formula & symmetry & method & result \\
\hline
monoclinic Sc₄PAsBiSb & P2/m & r2SCAN & density 5.633 g/cm^3; mean distance to the closest neighbouring atom 2.766 Å; unit cell dimension a 6.868 Å; length of lattice vector b 3.962 Å; c-axis length 7.059 Å; lattice parameter β (conventional cell) 108.9 ° \\
tetragonal SrB₂C₂ & I4/mcm & r2SCAN & density 3.723 g/cm^3; mean distance to the closest neighbouring atom 1.810 Å; unit cell dimension a 5.399 Å; c-axis length 8.158 Å; mean bond length at the Sr site for 16-fold coordination 2.899 Å \\
trigonal Ba₂SrO₃ & P3̄m1 & r2SCAN & density 5.715 g/cm^3; mean distance to the closest neighbouring atom 2.691 Å; unit cell dimension a 3.823 Å; c-axis length 9.419 Å; avg. NN distance at the O site (6 neighbors) 2.709 Å \\
KAcTe2 & P63/mmc & r2SCAN & density 5.141 g/cm^3; mean distance to the closest neighbouring atom 3.418 Å; unit cell dimension a 4.830 Å; c-axis length 16.67 Å; avg. NN distance at the K site (6 neighbors) 3.622 Å \\